Calculated properties

## orthorhombic Si2N2O (disilicon dinitride oxide) [#36], -1.2% [010] uniaxial strain
DFT (PBE) results
energy relative to the unstrained cell: 1.256 meV/atom
uniaxial stress, positive in tension: -2.567 GPa

## orthorhombic Ga3P2As [#44], +2.4% [001] uniaxial strain
DFT (PBE) results
longest distance from P to its first shell of neighbours: 2.406 Å
mean transverse strain: -0.672 %

## rhombohedral ordered AlP0.5As0.25Sb0.25 [#160]
PET-OMat-S (machine-learned potential) results
energy of formation: -0.4 eV/atom

## VTaO4 [Cmmm]
DFT (PBE) results
volume: 11 Å³/atom